First-principles data

Q: What does DD-PBE0 on HSE06 geometries give for a complex of a monovacancy and substitutional phosphorus in diamond-cubic germanium (at the measured lattice, charge -2, spin 1/2, about Cs symmetry, nucleus: Ge with 4 Ge at 2.45 to 2.46 Å, 4.29 Å from the atom with the most spin, mean of 2 alike) (remark: probably depends on the cell's size; sensitive to the k-mesh; the isotropic part lacks core polarization)?
A: The a_iso(⁷³Ge) is -4.25 MHz and the ⁷³Ge dipolar hyperfine constant T (A∥ = a_iso + 2T) is -1.20 MHz.